Computed values

gaseous GaFI2, name: fluorodiiodogallium
functional: r2SCAN-D4//ωB97X-D3(BJ)
remark: not checked against measurements; probably a little low, as the bonds to iodine come out too short
vertical electron affinity: 0.87 eV
anion vertical detachment energy: 3.08 eV

gaseous Si(SiH3)Cl, name: chloro(silyl)silicon
functional: B2GP-PLYP-D3(BJ)//ωB97X-D3(BJ)
remark: not checked against measurements
vertical electron affinity: 1.39 eV
adiabatic electron affinity: 1.62 eV
anion vertical detachment energy: 1.81 eV

gaseous Mo(MeCp)2, name: bis(methylcyclopentadienyl)molybdenum
functional: r2SCAN-D4//ωB97X-D3(BJ)
remark: not checked against measurements
vertical electron affinity: 0.26 eV
adiabatic electron affinity: 0.44 eV
anion vertical detachment energy: 0.59 eV

gaseous MnI, name: manganese monoiodide
functional: ωB97M-V//ωB97X-D3(BJ)
remark: not checked against measurements; probably a little low, as the bonds to iodine come out too short
vertical electron affinity: 1.58 eV
anion vertical detachment energy: 1.94 eV

gaseous Os(OH)2, name: dihydroxoosmium
functional: r2SCAN-D4//ωB97X-D3(BJ)
remark: not checked against measurements; includes a large, rough spin-orbit shift; a ground state's spin is unsure
vertical electron affinity: 0.84 eV
adiabatic electron affinity: 1.38 eV

gaseous MnO(OH)2, name: dihydroxooxomanganese
functional: ωB97M-V//ωB97X-D3(BJ)
remark: not checked against measurements; the double hybrid and the other functionals disagree
vertical electron affinity: 1.45 eV

gaseous AsHI, name: hydridoiodoarsenic
functional: ωB97M-V//ωB97X-D3(BJ)
remark: not checked against measurements; probably a little low, as the bonds to iodine come out too short
vertical electron affinity: 1.60 eV
anion vertical detachment energy: 1.76 eV

gaseous GeOI, name: iodooxogermanium
functional: CCSD(T)//ωB97X-D3(BJ)
remark: not checked against measurements; probably a little low, as the bonds to iodine come out too short
vertical electron affinity: 3.08 eV
anion vertical detachment energy: 3.72 eV